Q: What does DFT-PBEsol give for tetragonal CoRuAl<sub>2</sub> in P4/mmm (1/1 superlattice)?
A: The direction-averaged resistivity scaling figure of merit (ρ<sub>0λ</sub>) is 9.775 10⁻¹⁶ Ω m², the basal-plane ρλ is 9.436 10⁻¹⁶ Ω m², the ρλ product along [001] is 10.53 10⁻¹⁶ Ω m², the Poisson's ratio (Voigt–Reuss–Hill average) is 0.258, the longitudinal wave speed c<sub>L</sub> in a polycrystal is 7.054 km s⁻¹ and the polycrystalline shear wave velocity is 4.031 km s⁻¹.